Computed values

We ran r2SCAN+D3(BJ) on Au₂N₄TeSe [No. 2] (P-1 order with 67% unlike pairs) and found that its relative energy vs. P1 ordering is -2.965 meV per atom. We ran r2SCAN on NaGaCl3Br [Cm] (Cm order with 44% unlike pairs) and found that its relative energy vs. P1 ordering is -1.383 meV per atom. We ran HSE06 on CuTaVO6 [P-1] (P-1 order with 67% unlike pairs) (remark: not the ground state; doubtful: it includes the strain energy of another functional's geometry) and found that its relative energy vs. P1 ordering is -10.75 meV per atom. We ran LDA on Cs₂H₂SSe [No. 2] (P-1 order with 100% unlike pairs) (remark: doubtful: it includes the strain energy of another functional's geometry) and found that its relative energy vs. P1 ordering is -1.040 meV per atom. We ran LDA on SrAg₂SnS₃Se [No. 4] (remark: doubtful: it includes the strain energy of another functional's geometry) and found that its relative energy vs. P1 ordering is -1.199 meV per atom. When Cd₂SnGeP₃As [No. 7] is calculated with r2SCAN, the relative energy vs. P1 ordering is 49.31 meV per atom. When Zn₂In₂GaGe [No. 2] (P-1 order with 33% unlike pairs) is calculated with HSE06 (remark: doubtful: it includes the strain energy of another functional's geometry), the relative energy vs. P1 ordering is 4.072 meV per atom. When SrAg₂GeS₃Se [No. 3] is calculated with vdW-DF3-opt2 (remark: doubtful: it includes the strain energy of another functional's geometry), the relative energy vs. P1 ordering is 1.223 meV per atom. We ran r2SCAN on LiAgHgSnS₃Te [No. 8] and found that its relative energy vs. P1 ordering is 41.16 meV per atom. When MgGaAlS₃Se [No. 8] is calculated with r2SCAN, the relative energy vs. P1 ordering is 17.05 meV per atom. We ran PBEsol on Ba₂SiGeTe₆ [No. 2] (P-1 order with 0% unlike pairs) and found that its relative energy vs. P1 ordering is -1.117 meV per atom.